- tetragonal SrAlGeF in P4/nmm, tetragonal, calculated at 300 K: r²SCAN frequency at 50% cumulative lattice thermal conductivity 71 cm-1, frequency at 90% cumulative lattice thermal conductivity 250 cm-1